{"compound": "CaH₂P₄O₁₂", "space_group": "P2₁/c", "method": "DFT-r2SCAN", "electrons per atom (filled shells, H 1s)": 0.4, "band centre from the valence band top (filled shells, H 1s) [eV]": -7.67, "electrons per atom (filled shells, P 3p)": 1.1, "band centre from the valence band top (filled shells, P 3p) [eV]": -5.57, "electrons per atom (filled shells, O 2p)": 5.0, "band centre from the valence band top (filled shells, O 2p) [eV]": -2.73}
{"compound": "In₉SnTe₆ (indium tin telluride)", "space_group": "I4/m", "method": "r2SCAN+rVV10", "electrons per atom (filled shells, Te 5s)": 1.7, "band centre from the Fermi level (filled shells, Te 5s) [eV]": -11.21, "electrons per atom (filled shells, Te 5p)": 4.2, "band centre from the Fermi level (filled shells, Te 5p) [eV]": -2.83}
{"compound": "HfZnGe2", "space_group": "P4/nmm", "method": "DFT-r2SCAN", "electrons per atom (filled shells, Hf 5d)": 3.3, "band centre from the Fermi level (filled shells, Hf 5d) [eV]": -3.22, "electrons per atom (filled shells, Zn 3d)": 9.9, "band centre from the Fermi level (filled shells, Zn 3d) [eV]": -8.44, "electrons per atom (filled shells, Ge 4s)": 1.4, "band centre from the Fermi level (filled shells, Ge 4s) [eV]": -9.27}
{"compound": "intermetallic Fe₄Pd₅Pt", "space_group": "P4/mmm", "method": "DFT-r2SCAN", "electrons per atom (filled shells, Fe 3d)": 6.5, "band centre from the Fermi level (filled shells, Fe 3d) [eV]": -3.26, "electrons per atom (filled shells, Pd 4d)": 9.3, "band centre from the Fermi level (filled shells, Pd 4d) [eV]": -3.37, "electrons per atom (filled shells, Pt 5d)": 9.0, "band centre from the Fermi level (filled shells, Pt 5d) [eV]": -2.85}